{"compound": "CuAgCdSiS2Te2", "space_group": "C2, no. 5", "method": "PBEsol", "E_form [eV/atom]": -0.27}